Computed values

tetragonal Be2GeN4Si in I-4, valence-band holes / r2SCAN+SOC / Seebeck coefficient at 600 K and a carrier concentration of 1e+18 cm⁻³ 744 μV/K / Seebeck coefficient at 600 K and a carrier concentration of 1e+19 cm⁻³ 546 μV/K / Seebeck coefficient at 600 K and a carrier concentration of 1e+20 cm⁻³ 351 μV/K / Seebeck coefficient at 600 K and a carrier concentration of 1e+21 cm⁻³ 173 μV/K